Calculated properties

Task: estimate the DFT-r2SCAN result for Na5CuO2S in P4/mmm.
Answer: highest polar longitudinal frequency 719 cm-1

Task: estimate the HSE06+SOC result for CoP3 in Im-3.
Answer: undoped conductivity over relaxation time (300 K) 0.041 ×10¹⁸ per Ω m s, undoped conductivity over relaxation time (600 K) 0.61 ×10¹⁸ per Ω m s and undoped conductivity over relaxation time (900 K) 2.0 ×10¹⁸ per Ω m s